Calculated properties

An atomically thin sheet of HfS3 was studied in RPBE, where its ionisation energy equals 5.91 eV.
Within DFT-PBE, the (10-10) face of Ir3CuCo2Al6 in P-3m1 (d_slab = 7.3 Å) is found to have an E_surf of 2.02 J/m2.